According to r2SCAN+U, Ag₄NiF₆ (No. 128) has a valence band edge splitting ΔEv between spin channels of 0.02 eV and a fully spin-polarised energy range at the bottom of the conduction band of 0.02 eV.
At the r²SCAN level, Ca₄PtCu₃ (No. 25) shows an elastic constant C11 of 66.3 GPa, an elastic constant C12 of 34.0 GPa, an elastic constant C13 of 30.8 GPa, an elastic constant C22 of 78.5 GPa, an elastic constant C23 of 34.8 GPa and an elastic constant C33 of 70.5 GPa.